r²SCAN+rVV10 run on BiMoS3 (P2_1) finished: D_calc = 6.18 g/cm³, energy above the convex hull of competing phases = 88 meV atom⁻¹, E_coh per atom = 4.21 eV/atom, total density of states (TDOS) at EF = 0.35 per eV per atom
r²SCAN+U+rVV10 run on NiCr2ZrO6 (P-1) finished: D_calc = 5.44 g/cm³, energy above the convex hull of competing phases = 54 meV atom⁻¹
r2SCAN run on Lu2O3 (C2/m) finished: D_calc = 8.79 g/cm³, E_coh per atom = 7.06 eV/atom [experiment: Lu2O3 (Ia-3): density = 9.42 g/cm³ (theoretical density)]
r2SCAN run on Cr2BC (Cmcm) finished: D_calc = 6.15 g/cm³, E_coh per atom = 5.40 eV/atom, total density of states (TDOS) at EF = 0.481 per eV per atom
r2SCAN run on MnIr (I4_1/amd) finished: D_calc = 14.91 g/cm³, E_coh per atom = 5.55 eV/atom, total density of states (TDOS) at EF = 0.492 per eV per atom
r2SCAN run on FeSb2 (Pnnm) finished: D_calc = 7.85 g/cm³, energy above the convex hull of competing phases = 76 meV atom⁻¹, E_coh per atom = 3.18 eV/atom, total density of states (TDOS) at EF = 0.26 per eV per atom [experiment: density = 8.27 g/cm³ (seinajokite, marcasite type)]
r²SCAN+rVV10 run on ZnGe2P2 (C2) finished: D_calc = 4.46 g/cm³, energy above the convex hull of competing phases = 9 meV atom⁻¹, E_coh per atom = 3.59 eV/atom
r²SCAN+U run on Cu2Cd3O5 (P2_1/c) finished: D_calc = 7.58 g/cm³, energy above the convex hull of competing phases = 17 meV atom⁻¹, total density of states (TDOS) at EF = 0.02 per eV per atom
r2SCAN run on Sc5MgSi (P2_1/m) finished: D_calc = 2.85 g/cm³, energy above the convex hull of competing phases = 92 meV atom⁻¹, E_coh per atom = 4.02 eV/atom, total density of states (TDOS) at EF = 0.90 per eV per atom
r²SCAN+rVV10 run on ZrMo2O7 (P-1) finished: D_calc = 5.47 g/cm³, energy above the convex hull of competing phases = 78 meV atom⁻¹, E_coh per atom = 6.35 eV/atom, total density of states (TDOS) at EF = 0.11 per eV per atom
r²SCAN+rVV10 run on Cu2HfRuS5 (P21/c) finished: D_calc = 5.87 g/cm³, energy above the convex hull of competing phases = 86 meV atom⁻¹, E_coh per atom = 4.96 eV/atom, total density of states (TDOS) at EF = 0.35 per eV per atom
r²SCAN+rVV10 run on LaZnS3 (P2_1/c), nonmagnetic calculation finished: D_calc = 4.73 g/cm³, E_coh per atom = 4.64 eV/atom
r²SCAN+U run on Ra2MoO4 (Pnma) finished: D_calc = 7.43 g/cm³, energy above the convex hull of competing phases = 125 meV atom⁻¹
r2SCAN run on ThOsSiO (P4/nmm) finished: D_calc = 11.50 g/cm³, energy above the convex hull of competing phases = 156 meV atom⁻¹, E_coh per atom = 7.33 eV/atom, total density of states (TDOS) at EF = 0.36 per eV per atom
r2SCAN run on Pd5Ag2Si3 (Cmc2_1) finished: D_calc = 9.15 g/cm³, energy above the convex hull of competing phases = 63 meV atom⁻¹, E_coh per atom = 4.47 eV/atom, total density of states (TDOS) at EF = 0.27 per eV per atom
r²SCAN+rVV10 run on Mo3Bi (P2/m) finished: D_calc = 10.37 g/cm³, energy above the convex hull of competing phases = 40 meV atom⁻¹, E_coh per atom = 5.10 eV/atom, total density of states (TDOS) at EF = 0.52 per eV per atom